Calculated properties

Bi2SSeI2, Cl substituting for I (site 2 of 2) in a sheet, 1 in 12 / HISS / calculated widest gap near the Fermi level 2.435 eV / calculated gap between filled and empty levels 2.435 eV
rhombohedral Ni3Sn4 (0001) surface in R-3m, 8.7 Å film / BEEF-vdW / work function 4.08 eV
tetragonal CoPd4Al5 in P4/mmm / DFT-PBEsol / density of states within about 0.2 eV of the Fermi level 0.362 states/eV per atom / spin polarisation near the Fermi level 0.44 % / largest spin moment on one atom 0.514 μB
Cu3PS4 in Pmn21, B substituting for P, 1 in 4 / hybrid DFT (HSE06) / calculated widest gap near the Fermi level 2.210 eV / calculated gap between filled and empty levels 0.000 eV
MgVO2 in I41/amd / DFT (r2SCAN) / lattice constant a 6.029 Å / lattice constant c 8.452 Å
cubic K2Pb2O3 in I2_13, Ga-on-Pb substitution (Ga_Pb), 1 in 8 / DFT (r2SCAN) / lattice constant a 8.415 Å / mean distance from the doped site to its 3 nearest neighbours 1.865 Å / change in volume per atom -1.238 %
cubic TiCr2 in Fd-3m, Li-on-Ti substitution (Li_Ti), 1 in 8 / hybrid DFT (HSE06) / substitution energy 3.46 eV
hexagonal Mg3Ir2PtIn3 (10-10) surface in P-62m, 6.6 Å film / DFT-PBEsol / work function 4.30 eV
BaMgAu in P4/nmm, (101) surface, 11.9 Å film / r²SCAN+SOC / work function 3.37 eV
cubic Ta3In in Pm-3n, Cd-on-In substitution (Cd_In), 1 in 8 / SG4 / substitution energy 0.70 eV
Al2GaPN2 in C2 / rMS-RPBEl (remark: doubtful: it includes the strain energy of another functional's geometry) / energy of mixing from Al2GaP3 and Al2GaN3 in the Immm structure 276.3 meV/atom
CaTi2O4-type MgCr2O4, neutral O vacancy (V_O) (next to 3 Cr and 2 Mg), 42-atom cell, from the pure elements / r²SCAN+rVV10 (remark: not the ground state) / formation energy 5.73 eV
trigonal As2Se3 in P-3m1, nanosheet, 1 layer / HISS / mean electron effective mass 0.11 m_e
orthorhombic Ti4Al in Imma / DFT-PBEsol / volume 16.1 Å³/atom
D022 NbAl3 in I4/mmm, Cd substituting for Nb, 20% Cd / DFT-PBEsol / density of states within about 0.4 eV of the Fermi level 0.344 states/eV per atom
Ti2Pt6CuAg3 in Cm / DFT (r2SCAN) / mean distance from Ag to its 12 nearest neighbours 2.808 Å / mean distance from Cu to its 12 nearest neighbours 2.774 Å
monoclinic Cu2HgSnSTe3 in Cm, Cd-on-Hg substitution (Cd_Hg), 1 in 4 / DFT (r2SCAN) / lattice constant a 8.601 Å / lattice constant b 8.625 Å / lattice constant c 7.345 Å / mean distance from the doped site to its 4 nearest neighbours 2.771 Å / change in volume per atom -0.086 %
Rb2CdF2Cl2, thin film exposing the (100) face, about 9 Å thick (on the ordered crystal's own axes), with Hg for the outermost Cd / hybrid DFT (HSE06) / electron affinity 2.08 eV
tetragonal MgGa2 (110) surface in I4/mmm, 10.7 Å film / DFT-PBEsol / work function 3.81 eV
Ni3Cu2Ga in Cmmm, (010) surface, 10.9 Å film / BEEF-vdW / work function 4.90 eV
Fe4Ni in R-3m, (0001) surface, 10.0 Å film / DFT-PBEsol (remark: doubtful) / calculated band gap 0.00 eV
monoclinic CuGe2As3 in Cm, S-on-As substitution (S_As) (next to 2 Cu and 2 Ge), 1 in 15 / vdW-DF3-opt1 / density of states within about 0.4 eV of the Fermi level 0.193 states/eV per atom
trigonal InAl2P2Sb (11-20) surface in P3m1, 4.1 Å film / HSE12 (remark: doubtful: this k-mesh is coarse for a metal) / electron affinity 3.40 eV
tetragonal ZnNi2Se4 in I4_1/amd, neutral Zn vacancy (V_Zn), 28-atom cell / DFT (r2SCAN) / mean outward shift of the defect site's first shell of neighbours 0.012 Å / largest shift of a host atom 0.046 Å